DFT results

tetragonal Ba<sub>2</sub>OTe(001) grown on orthorhombic AlInN<sub>2</sub>(100) [wurtzite (11-20)]
functional: r2SCAN+rVV10
work per unit area to separate the interface into two free surfaces: 0.63 J/m²
shortest interatomic distance across the interface: 2.80 Å
interfacial dipole energy: -1.13 eV

P-1 Te3SeO8(001) on P21/c PrCuS2(001)
functional: r2SCAN+rVV10
work per unit area to separate the interface into two free surfaces: 0.45 J/m²
shortest interatomic distance across the interface: 2.42 Å
interfacial dipole energy: -0.87 eV

tetragonal Cu<sub>2</sub>CdGeSe<sub>4</sub>(001) grown on tetragonal BaSrTi<sub>2</sub>O<sub>6</sub>(110) [perovskite (100)]
functional: r2SCAN+rVV10
work per unit area to separate the interface into two free surfaces: 0.86 J/m²
shortest interatomic distance across the interface: 1.92 Å
interfacial dipole energy: -0.20 eV

cubic SiC<sub>2</sub>N<sub>4</sub>(111) grown on trigonal Tm<sub>2</sub>O<sub>2</sub>S(0001)
functional: r2SCAN+rVV10
work per unit area to separate the interface into two free surfaces: 1.06 J/m²
shortest interatomic distance across the interface: 1.65 Å
interfacial dipole energy: 0.59 eV

Pm-3m LaB6(111) on Cmcm YGe3(001)
functional: r2SCAN+rVV10
work per unit area to separate the interface into two free surfaces: 1.39 J/m²
shortest interatomic distance across the interface: 2.11 Å
contact potential difference Φ(film) − Φ(substrate): -0.37 eV

tetragonal ZrSiS(001) grown on tetragonal AgGaSe<sub>2</sub>(101)
functional: r2SCAN+rVV10
remark: this method failed a lab check: work of separation
work per unit area to separate the interface into two free surfaces: 0.33 J/m²

orthorhombic CaTi<sub>2</sub>O<sub>4</sub>(001) grown on cubic GaN(100)
functional: r2SCAN+rVV10
remark: this method failed a lab check: work of separation
work per unit area to separate the interface into two free surfaces: 3.85 J/m²

Fm-3m Rb2S(111) on P-3m1 Nd2O2Se(0001)
functional: r2SCAN+rVV10
work per unit area to separate the interface into two free surfaces: 0.26 J/m²
shortest interatomic distance across the interface: 2.91 Å
interfacial dipole energy: -1.42 eV